1. α-quartz SiO2 in P3221: PBE (remark: doubtful: it includes the strain energy of another functional's geometry) energy difference ΔE with respect to the Pccn phase -7.29 meV per atom
2. β-quartz germanium(IV) oxide: TPSS (remark: doubtful: it includes the strain energy of another functional's geometry) energy difference ΔE with respect to the Pccn phase 6.20 meV per atom